{"compound": "HgZn3Se2Te2", "space_group": "P3m1", "system": "Bi-on-Se substitution (Bi_Se) (next to 4 Zn), 1 in 8", "method": "MACE-MPA-0 (machine-learned potential)", "substitution energy [eV]": 1.95}
{"compound": "CaVCrB6", "space_group": "Imm2", "method": "DFT (LDA)", "N(E) within ~0.4 eV of EF [states/eV per atom]": 0.381}
{"compound": "intermetallic Mg5Zn (11-20)", "space_group": "P-6m2", "system": "9.4 Å film", "method": "DFT (LDA)", "remark": "doubtful: it includes the strain energy of another functional's geometry", "surface energy [J m⁻²]": 0.89}
{"compound": "Mg6RhAg", "space_group": "I4/mmm", "system": "neutral Ag vacancy, 72-atom cell", "method": "DFT (LDA)", "N(E) within ~0.4 eV of EF [states/eV per atom]": 0.355}
{"compound": "TiSn2O6 (titanium tin oxide)", "space_group": "P4_2/mnm", "system": "N-on-O substitution (N_O) (site 2 of 2), 1 in 24", "method": "hybrid DFT (HSE06)", "substitution energy [eV]": 4.78}
{"compound": "BeZnSe2 (beryllium zinc selenide)", "space_group": "Cm", "system": "neutral Cu interstitial (Cu_i), 32-atom cell", "method": "hybrid DFT (HSE06)", "calculated largest gap near EF [eV]": 2.329, "calculated HOMO-LUMO gap [eV]": 0.279, "total spin moment per cell [μB]": 1, "maximum local spin moment [μB]": 0.137}
{"compound": "CsVS2O8", "space_group": "P-3", "system": "neutral native Cs interstitial (Cs_i), 36-atom cell", "method": "DFT-PBEsol", "greatest distance moved by any host atom [Å]": 0.365}
{"compound": "Ag2FeSnSe2S2", "space_group": "Pc", "method": "hybrid DFT (HSE06)", "remark": "not the ground state", "maximum local spin moment [μB]": 3.449}